DFT results

We ran r²SCAN on InNi₂Er₂ [P4/mbm, tetragonal] and found that its spin polarisation of the current, negative for the minority spin is 0.00 %, its lowest plasma frequency of any direction is 3.59 eV, its highest plasma frequency of any direction is 4.53 eV, its resistivity times mean free path is 15.8 10⁻¹⁶ Ω m², its resistivity times mean free path, along the best axis is 12.7 10⁻¹⁶ Ω m² and its resistivity times mean free path, along the worst axis is 18.0 10⁻¹⁶ Ω m².
When MoHfSi [Pnma, orthorhombic] is calculated with r²SCAN, from the optical spectrum, the plasma energy of the free electrons is 3.08 eV.